Calculated properties

| Crystal | Space group | Functional | Result |
|---|---|---|---|
| LaAmCl4 | C2/c | r²SCAN+rVV10 | calculated minimum direct band gap 0.35 eV; calculated E_g^SOC 0.35 eV |
| Sc2Hf2Rh3 | R-3m | r2SCAN meta-GGA | principal EFG component V_zz at the Sc site -3.41 ×10²¹ V/m²; EFG asymmetry parameter η at the Sc site 0.00; Sc quadrupolar coupling constant C_Q (absolute value) 18.2 MHz; highest zero-field quadrupole resonance frequency of the Sc nuclei 3.89 MHz; principal EFG component V_zz at the Hf site 16.2 ×10²¹ V/m²; EFG asymmetry parameter η at the Hf site 0.00 |